Computed values

At the r²SCAN+rVV10 level, a surface Si atom (bonded to 3 Si, and to Si of the adsorbate; level with the adsorbate-free surface's top heavy atom) beside the adsorbed product of the step Si-H* + SiHCl3 → Si-SiHCl2* + HCl on dimerized Si(100) (2×1) with a monolayer of H, one on each dimer atom (at a coverage of 0.85/nm²) (remark: the product may have lower forms) shows a shortest bond length Si-Si of 2.36 Å, a longest bond length Si-Si of 2.41 Å and a bond length Si-Si (to the adsorbate) of 2.34 Å.